Simulation summary

Compound & Space group & Method & Result \\
\hline
MgAg5Zn4 & P4/mmm & DFT (r2SCAN) & shear modulus 32 GPa; Young's modulus 86 GPa \\
orthorhombic Co$_{2}$Ge$_{3}$O$_{8}$ & Pmn2$_{1}$ & r2SCAN+U & bulk modulus 172 GPa \\
zircon-type ScVO$_{4}$ & I4$_{1}$/amd & Boltzmann equation in r2SCAN & share of the lattice thermal conductivity that is tunnelling between modes at 300 K by the Boltzmann equation in r2SCAN 19.40 %; ratio of the best direction's lattice thermal conductivity to the worst's at 300 K by the Boltzmann equation in r2SCAN 1.04; lattice thermal conductivity in its worst direction at 300 K by the Boltzmann equation in r2SCAN 3.79 W/(m K); mean width of the phonons, as a share of their frequency, in r2SCAN at 300 K 4.0 %; mean lattice thermal conductivity at 300 K by the Boltzmann equation in r2SCAN 3.90 W/(m K) \\
W2Si & I4/mcm & Eliashberg theory (on r2SCAN's linear response, with PBEsol's spin-orbit correction) & Sommerfeld coefficient γ in r2SCAN, with any correction for spin-orbit coupling 6.02 mJ/(mol K²); superconducting temperature by anisotropic Eliashberg theory in r2SCAN, with any correction for spin-orbit coupling 3.0 K; electron-phonon coupling λ 0.60; superconducting temperature by isotropic Eliashberg theory 2.9 K; spread of the superconducting gap over the Fermi surface in r2SCAN, with any correction for spin-orbit coupling 41 %; London penetration depth without defects in r2SCAN, with any correction for spin-orbit coupling 46 nm \\